Task: estimate the r2SCAN+rVV10 result for Zn6/Ir(111) (lowest form found, unreacted with the surface) (remark: this method missed its lab check; a larger cell may hold a lower, longer shape).
Answer: E_frag (4 + 2 atoms, fragments adsorbed) 0.72 eV

Task: estimate the r2SCAN+rVV10 result for W6 cluster adsorbed on clean alpha-MoO3(010) (lowest form found, unreacted with the surface) (remark: this method missed its lab check; may include a change of the surface itself; an atom lies within the surface; includes a change of depth between the clusters; a larger cell may hold a lower, longer shape; rests on an intact structure that is metastable against reacting with the surface).
Answer: E_frag (4 + 2 atoms, fragments adsorbed) -1.59 eV